Substitutional oxygen on the phosphorus site complexed with substitutional cadmium on the indium site (O_P–Cd_In) in cubic indium(III) phosphide [F-43m, No. 216] (charge 0, C3v symmetry) was studied in RPBE at r2SCAN's lattice (remark: the structure may be metastable in r2SCAN), where its mean O–In distance over 3 neighbors of the defect O atom in a 64-site cell with one k-point equals 2.251 Å.